{"compound": "interstitial H near the interface of SiO2 on Si(111)", "system": "2.5 Å into the Si from interface 2, bonded to 2 Si at charge +1, bonded to 1 Si at charge -1", "method": "HSE06", "remark": "one site in one model; a metastable level; this method missed its lab check; includes rebonding", "vertical charge transition level above the Si VBM (charge -1 → 0) [eV]": 0.36, "Franck-Condon relaxation energy in charge state 0 after the vertical transition from -1 [eV]": 0.25, "ΔQ (0/-1) [amu^½ Å]": 5.8}
{"compound": "Si vacancy defect near the (001) Si/Si₃N₄ interface", "system": "Δz = 5.5 Å into Si from interface 2, site with coordination 4 (all Si)", "method": "HSE06", "remark": "one site in one model; this method missed its lab check", "vertical charge transition level above the Si VBM (charge 0 → -1) [eV]": 1.26, "Franck-Condon relaxation energy in charge state -1 after the vertical transition from 0 [eV]": 0.19, "vertical charge transition level above the Si VBM (charge -1 → 0) [eV]": 0.84, "Franck-Condon relaxation energy in charge state 0 after the vertical transition from -1 [eV]": 0.23, "ΔQ (0/-1) [amu^½ Å]": 2.5}
{"compound": "near-interface V_O in a HfO₂/SiO₂/Si(110) heterostructure", "system": "site bound to 3 Hf in a-HfO₂, 3.5 Å away from interface 2, the first between SiO₂ and HfO₂", "method": "HSE06", "remark": "one site in one model; one charge is only metastable; the glass itself may hold the carrier; the defect moves or rebonds away from this site; a nearby site is lower; a lower state of another sort isn't counted; this method missed its lab check; includes rebonding", "vertical charge transition level above the Si VBM (charge 0 → +1) [eV]": 0.55, "ΔQ (+1/0) [amu^½ Å]": 18.4}
{"compound": "interstitial H atom near the interface of a Si₄O₅N₂ layer on Si(001)", "system": "Δz = 0.1 Å into Si from interface 1, 1 N bonded in the +1 state, 1 Si in the -1 state", "method": "HSE06", "remark": "one site in one model; one charge is only metastable; this method missed its lab check; includes rebonding", "vertical charge transition level above the Si VBM (charge 0 → +1) [eV]": 0.61, "Franck-Condon relaxation energy in charge state +1 after the vertical transition from 0 [eV]": 0.79, "ΔQ (+1/0) [amu^½ Å]": 6.1}
{"compound": "Si vacancy defect near the (001) Si/HfO₂ interface", "system": "0.3 Å into the Si from interface 1, the upper (001) face of Si against HfO2, at a site bonded to 2 O + 2 Si", "method": "HSE06", "remark": "one site in one model; a metastable level; includes a wider rearrangement of the stack; not converged with the cell's size; this method missed its lab check; includes rebonding", "vertical charge transition level above the Si VBM (charge -1 → -2) [eV]": 1.18, "Franck-Condon relaxation energy in charge state -2 after the vertical transition from -1 [eV]": 0.37, "vertical charge transition level above the Si VBM (charge -2 → -1) [eV]": 0.39, "Franck-Condon relaxation energy in charge state -1 after the vertical transition from -2 [eV]": 0.43, "ΔQ (-1/-2) [amu^½ Å]": 5.5}